Simulation summary

crystal  space group  system  method  remark  γ_surf [J m-2]
hexagonal AlAs  #186  (101̄6)-oriented surface  r2SCAN+rVV10  -  1.1
monoclinic AuRuTe₄  #10  (111)-oriented surface  r2SCAN+rVV10  -  0.6
cubic MnFeRh₂  #225  (331)-oriented surface  r2SCAN  -  2.4
trigonal Ag₃O  #162  (0001)-oriented surface  r2SCAN  -  0.9
triclinic AgBiCu₁₅Ga₈Al₇Te₃₂  #1  (101)-oriented surface  r2SCAN  -  0.3
trigonal La₇ScTi₈Sb₈O₄₈  #149  (101̄0)-oriented surface  r2SCAN  may be polar  1.6
tetragonal Ca₂BeSb₂  #122  (110)-oriented surface  r2SCAN  -  0.8
hexagonal NaZr₃O₂N₂  #194  (0001)-oriented surface  r2SCAN  -  0.7
rhombohedral CaGa₂Sb₂  #166  (101̄1)-oriented surface  r2SCAN  -  0.7
trigonal Hf₃TaTl₂B₆  #156  (0001)-oriented surface  r2SCAN  -  0.5
TlLaS2  R-3m  (0001) surface  r2SCAN+rVV10  may be polar  0.9
orthorhombic LaEuN₃  #63  (100)-oriented surface  r2SCAN  -  0.7
tetragonal NaGe  #88  (130)-oriented surface  r2SCAN  -  0.4
orthorhombic SnS₂  #72  (010)-oriented surface  r2SCAN+rVV10  -  0.1
L12 HfPt₃  -  (221)-oriented surface  r2SCAN  -  2.2
triclinic SrGd₁₁Cu₃ThO₂₄  #1  (011̄)-oriented surface  r2SCAN  -  0.9